Simulation summary

Task: estimate the r2SCAN+rVV10 result for AuGa2NiTe4 in I-4, #82.
Answer: N(EF) 0.21 per eV per atom

Task: estimate the r2SCAN result for HoPtBi in F-43m.
Answer: N(EF) 0.015 per eV per atom

Q: What does r2SCAN give for HfNi2Ta3 in Fmm2, #42?
A: The N(EF) is 0.99 per eV per atom.

Q: What does r2SCAN give for Sb2VZr5 in I4/mcm, #140?
A: The N(EF) is 0.86 per eV per atom.

Task: estimate the r2SCAN result for GaNiTi in P-62m, #189.
Answer: N(EF) 0.44 per eV per atom

Task: estimate the r2SCAN result for Ir2NiY2 in Immm, #71.
Answer: N(EF) 0.55 per eV per atom

Task: estimate the r2SCAN result for As2La2Ni in P63/mmc, #194.
Answer: N(EF) 0.19 per eV per atom

Task: estimate the r2SCAN result for Nb3W in Fm-3m, #225.
Answer: N(EF) 1.06 per eV per atom

Task: estimate the r2SCAN result for Co3Mn in I4/mmm, #139.
Answer: N(EF) 0.75 per eV per atom

Task: estimate the r2SCAN result for AuBa2Ga4Pd3 in P-4m2, #115.
Answer: N(EF) 0.52 per eV per atom

Task: estimate the r2SCAN result for AuGaGe in F-43m, #216.
Answer: N(EF) 0.28 per eV per atom

Task: estimate the r2SCAN result for Ti2NbMn2 in Cmcm.
Answer: N(EF) 0.56 per eV per atom

Q: What does r2SCAN give for Au4Cr in I4/m, #87?
A: The N(EF) is 0.25 per eV per atom.

Q: What does r2SCAN give for Al2Au4Mg in P63/mmc, #194?
A: The N(EF) is 0.20 per eV per atom.

Q: What does r2SCAN give for B2Ca3Rh7 in R-3m, #166?
A: The N(EF) is 0.62 per eV per atom.

Task: estimate the r2SCAN result for YNi4CuSn2 in R-3m.
Answer: N(EF) 0.51 per eV per atom

Task: estimate the r2SCAN result for Rh3Sb in P63/mmc.
Answer: N(EF) 0.71 per eV per atom

Task: estimate the r2SCAN result for CaIn6Rh4 in I-42m, #121.
Answer: N(EF) 0.55 per eV per atom

Q: What does r2SCAN give for V2Rh3Pt4 in C2/m?
A: The N(EF) is 0.95 per eV per atom.

Q: What does r2SCAN give for Ti6GaSb in Amm2?
A: The N(EF) is 0.67 per eV per atom.

Task: estimate the r2SCAN result for Ga2Ir3Ni3 in Pmmm, #47.
Answer: N(EF) 0.57 per eV per atom

Q: What does r2SCAN give for P2S3Sc6Se in C2/m, #12?
A: The N(EF) is 0.39 per eV per atom.

Q: What does r2SCAN give for Pt8Ga2As in P4/mmm?
A: The N(EF) is 0.48 per eV per atom.

Q: What does r2SCAN give for Ga4Ge4Sr3 in C2/m, #12?
A: The N(EF) is 0.24 per eV per atom.